First-principles data

At the DFT (PBEsol) level, Zn₅S₂SeTe₂ (#8) (remark: without LO-TO splitting) shows a highest Γ-point phonon frequency of 308 cm⁻¹.
At the DFT (PBEsol) level, Ca₅Ag₄Zn(101) (#123) (3.6 Å thick layer) shows a surface formation energy of 0.85 J/m^2.
According to r2SCAN meta-GGA, Gd_Ba (site 1 of 2) in BTO (#20) (on 1 of 6 sublattice sites) has a total spin magnetic moment of the cell of 6.042 μ_B and a maximum local spin moment of 6.924 μ_B.
According to DFT-LDA, WPd₄ (#87) has a DOS within ~0.2 eV of E_F of 0.761 states/eV per atom.
At the SevenNet-0 (machine-learned potential) level, YScAu₂Ga₂ (#164) shows a lowest q = 0 optical phonon frequency ν_opt (minus sign if imaginary) of 18.98 cm⁻¹.
At the B3LYP level, orthorhombic silicon disulfide shows a calculated widest gap in the density of states around E_F of 4.210 eV and a calculated HOMO-LUMO energy gap ΔE_HL of 4.210 eV.
At the r2SCAN meta-GGA level, Ir_Ti⁰ (site 2 of 2) in Ti₂Ir₂Co₂ZnAl (#115) (32-atom cell, chemical potentials of the pure elements) shows an energy of formation of 2.53 eV.
According to HSE06 hybrid DFT, the (100) surface of ThCuPO (P4/nmm) (3.9 Å film) has a calculated E_g^dir of 0.529 eV.
At the PET-OMat-S (machine-learned potential) level, Au2AgAl (P4/mmm) shows a compression modulus of 110 GPa.
According to mTASK, trirutile Ta₂VO₆ (remark: not the ground state) has a maximum local spin moment of 2.664 μ_B.
According to DFT (PBEsol), O substituting for F (site 3 of 3) in K3Ni2F7 (I4/mmm) (1 in 14) (remark: not the ground state) has a substitution energy E_sub of 2.32 eV.
According to DFT (PBEsol), a sheet of CdAt2 has an electron affinity of 3.81 eV.